Calculations on Mo2RuNb2 in I4/mmm with r²SCAN yield a ρ_calc of 9.842 g cm⁻³, a mean NN distance of 2.739 Å, an a-axis lattice constant of 3.184 Å, a c-axis length of 15.93 Å and a mean Ru-site bond distance (CN = 8) of 2.755 Å. Calculations on TiAg2Na2Se4 in C222 with r²SCAN yield a ρ_calc of 4.368 g cm⁻³, a mean NN distance of 2.634 Å, an a-axis lattice constant of 5.974 Å, a unit cell dimension b of 13.16 Å, a c-axis length of 6.048 Å and a mean Na-site bond distance (CN = 18) of 3.797 Å. With r²SCAN, we obtain for Mg2AgRbSb2 in P4mm a ρ_calc of 4.257 g cm⁻³, a mean NN distance of 3.019 Å, an average distance between Rb and its 9 nearest neighbours of 3.939 Å and an average distance between Ag and its 9 nearest neighbours of 3.139 Å. With r²SCAN, we obtain for Ir5Re in Cmmm a ρ_calc of 22.26 g cm⁻³, a mean NN distance of 2.679 Å and an average distance between Re and its 12 nearest neighbours of 2.700 Å. With r²SCAN, we obtain for B3AlAsSb3 in P3m1 a ρ_calc of 5.342 g cm⁻³, a mean NN distance of 2.265 Å, an a-axis lattice constant of 3.743 Å, a c-axis length of 12.80 Å and a mean B-site bond distance (CN = 4) of 2.265 Å. Calculations on V2LuYO8 in I-4m2 with HSE yield a ρ_calc of 5.246 g cm⁻³, a mean NN distance of 1.793 Å, an a-axis lattice constant of 7.080 Å, a c-axis length of 6.236 Å and a mean Y-site bond distance (CN = 8) of 2.360 Å. With GGA-PBEsol, we obtain for NaLiBe2P2 in P-3m1 a ρ_calc of 2.010 g cm⁻³, a mean NN distance of 2.358 Å, an a-axis lattice constant of 3.642 Å, a c-axis length of 7.905 Å and a mean P-site bond distance (CN = 3) of 2.104 Å. Calculations on Ga2Cd2Sr in I4/mmm with GGA-PBEsol yield a ρ_calc of 6.617 g cm⁻³, a mean NN distance of 2.769 Å, an a-axis lattice constant of 4.481 Å, a c-axis length of 11.29 Å and a mean Ga-site bond distance (CN = 5) of 2.691 Å. Calculations on AgHfSc2 in P4/mmm with r²SCAN yield a ρ_calc of 7.256 g cm⁻³, a mean NN distance of 3.039 Å, an a-axis lattice constant of 3.216 Å, a c-axis length of 8.326 Å and a mean Ag-site bond distance (CN = 12) of 3.068 Å. Calculations on Au3NiMg2 in R-3m with r²SCAN yield a ρ_calc of 11.08 g cm⁻³, a mean NN distance of 2.710 Å, an a-axis lattice constant of 5.428 Å, a c-axis length of 12.31 Å and a mean Au-site bond distance (CN = 6) of 2.670 Å. Calculations on MgHg2SnTe4 in I-4 with HSE yield a ρ_calc of 5.821 g cm⁻³, a mean NN distance of 2.863 Å, an a-axis lattice constant of 6.708 Å, a c-axis length of 13.37 Å and a mean Sn-site bond distance (CN = 4) of 3.086 Å. With r²SCAN, we obtain for Nb2WZn in P4/mmm a ρ_calc of 10.96 g cm⁻³, a mean NN distance of 2.779 Å, an a-axis lattice constant of 3.284 Å, a c-axis length of 6.110 Å and a mean W-site bond distance (CN = 14) of 2.962 Å. With r2SCAN+D3(BJ), we obtain for Sc2GeS4 in R-3m a ρ_calc of 3.051 g cm⁻³, a mean NN distance of 2.432 Å, an a-axis lattice constant of 3.558 Å, a c-axis length of 43.32 Å and a mean S-site bond distance (CN = 3) of 2.434 Å. Experimentally, AlNi2Ti (DO3, Fm-3m) has a density of 6.38 g/cm³. Calculations on AlNi2Ti in P4/mmm with r²SCAN yield a ρ_calc of 6.292 g cm⁻³, a mean NN distance of 2.543 Å, an a-axis lattice constant of 2.965 Å, a c-axis length of 5.772 Å and a mean Ti-site bond distance (CN = 14) of 2.711 Å. Measurements on CuGe2P3 (phase not stated) find a density of 4.318 g/cm³. Calculations on CuGe2P3 in Imm2 with r²SCAN yield a ρ_calc of 4.365 g cm⁻³, a mean NN distance of 2.270 Å, an a-axis lattice constant of 3.783 Å, a unit cell dimension b of 11.31 Å, a c-axis length of 5.367 Å and a mean P-site bond distance (CN = 4) of 2.318 Å. Calculations on AgLuFr2Br6 in Fm-3m (uniaxial [110] strain of +1.5%) with r²SCAN yield a ρ_calc of 5.652 g cm⁻³, a mean NN distance of 2.994 Å, a shortest Ag–neighbor distance in the first coordination shell of 2.844 Å, a longest Ag–X distance (X = first-shell neighbor) of 2.893 Å and an average transverse strain of -0.479 %. With r²SCAN, we obtain for Sc5Ru in C2/m a ρ_calc of 4.067 g cm⁻³, a mean NN distance of 2.811 Å, an a-axis lattice constant of 11.21 Å, a unit cell dimension b of 3.314 Å, a c-axis length of 7.709 Å and an interaxial angle β in the conventional cell of 111.8 degrees. With HSE, we obtain for Ba4AsBr4Cl in Immm a ρ_calc of 4.087 g cm⁻³, a mean NN distance of 3.248 Å, an a-axis lattice constant of 4.841 Å, a unit cell dimension b of 8.767 Å, a c-axis length of 18.75 Å and an average distance between Br and its 4 nearest neighbours of 3.332 Å. Calculations on InZn3 in P63/mmc with r²SCAN yield a ρ_calc of 7.285 g cm⁻³, a mean NN distance of 2.703 Å, an a-axis lattice constant of 5.457 Å, a c-axis length of 5.496 Å and a mean In-site bond distance (CN = 12) of 2.953 Å. Calculations on RbNaMg2As2 in P4mm with r²SCAN yield a ρ_calc of 3.147 g cm⁻³, a mean NN distance of 2.920 Å, an a-axis lattice constant of 4.476 Å, a c-axis length of 8.085 Å and a mean Rb-site bond distance (CN = 13) of 3.778 Å. Calculations on ordered Sc0.875Ga0.125N in I4/mmm with HSE yield a ρ_calc of 4.640 g cm⁻³, a mean NN distance of 2.202 Å, an a-axis lattice constant of 4.470 Å, a c-axis length of 17.78 Å and a mean Ga-site bond distance (CN = 6) of 2.215 Å. With GGA-PBEsol, we obtain for Ge4TeSeS4 in P1 a ρ_calc of 3.228 g cm⁻³, a mean NN distance of 2.310 Å, an a-axis lattice constant of 6.427 Å, a unit cell dimension b of 6.943 Å, a c-axis length of 8.406 Å and an average distance between Te and its 2 nearest neighbours of 2.599 Å. With r2SCAN+D3(BJ), we obtain for BiLaO2I2 in P4mm a ρ_calc of 6.873 g cm⁻³, a mean NN distance of 2.716 Å, an a-axis lattice constant of 4.077 Å, a c-axis length of 9.208 Å and a mean La-site bond distance (CN = 4) of 2.380 Å. Calculations on ordered CdS0.2Te0.8 in Imm2 with r²SCAN yield a ρ_calc of 5.554 g cm⁻³, a mean NN distance of 2.722 Å, an a-axis lattice constant of 4.542 Å, a unit cell dimension b of 22.77 Å, a c-axis length of 6.388 Å and a mean Cd-site bond distance (CN = 4) of 2.783 Å. Calculations on CaBa2B2O6 in R-3m with r²SCAN yield a ρ_calc of 4.707 g cm⁻³, a mean NN distance of 1.729 Å, an a-axis lattice constant of 5.501 Å, a c-axis length of 17.46 Å and a mean Ca-site bond distance (CN = 6) of 2.313 Å. With r²SCAN, we obtain for GaIn3N2SbAs in Cm a ρ_calc of 6.303 g cm⁻³, a mean NN distance of 2.226 Å, an a-axis lattice constant of 12.61 Å, a unit cell dimension b of 3.910 Å, a c-axis length of 6.912 Å and an interaxial angle β in the conventional cell of 98.87 degrees. When Ni2Si (Pnma) is measured, the density is 7.4 g/cm³ (300 K). With r²SCAN, we obtain for Ni2Si in P-62m a ρ_calc of 7.513 g cm⁻³, a mean NN distance of 2.320 Å, an a-axis lattice constant of 6.360 Å, a c-axis length of 2.754 Å and a mean first-shell distance at the Ni site of 2.439 Å. Calculations on GeTiO4 in Cc with r²SCAN yield a ρ_calc of 2.519 g cm⁻³, a mean NN distance of 1.746 Å, an a-axis lattice constant of 5.632 Å, a unit cell dimension b of 9.471 Å, a c-axis length of 9.126 Å and an interaxial angle β in the conventional cell of 92.28 degrees. Calculations on TiAlB4 in P6/mmm (2 + 2 superlattice) with r²SCAN yield a ρ_calc of 3.852 g cm⁻³, a mean NN distance of 1.939 Å, an a-axis lattice constant of 3.001 Å, a c-axis length of 13.06 Å, an average distance between Ti and its 12 nearest neighbours of 2.388 Å and an average distance between Al and its 12 nearest neighbours of 2.373 Å. Calculations on GaCuPt2 in P4/mmm with r²SCAN yield a ρ_calc of 15.57 g cm⁻³, a mean NN distance of 2.661 Å, an a-axis lattice constant of 3.967 Å, a c-axis length of 3.548 Å and a mean Ga-site bond distance (CN = 12) of 2.709 Å. Calculations on PbCs2Se2O8 in R-3m with r²SCAN yield a ρ_calc of 5.391 g cm⁻³, a mean NN distance of 1.911 Å, an a-axis lattice constant of 5.895 Å, a c-axis length of 23.30 Å and a mean Cs-site bond distance (CN = 10) of 3.178 Å. Measurements on unstrained Cr3Si (A15, Pm-3n) find a density of 6.52 g/cm³ (pycnometric). Calculations on A15 Cr3Si ((001) plane strained biaxially by -2.4%) with r²SCAN yield a ρ_calc of 7.046 g cm⁻³, a mean NN distance of 2.270 Å, a shortest Si–neighbor distance in the first coordination shell of 2.445 Å, a longest Si–X distance (X = first-shell neighbor) of 2.518 Å and a strain perpendicular to the (001) plane of 1.308 %.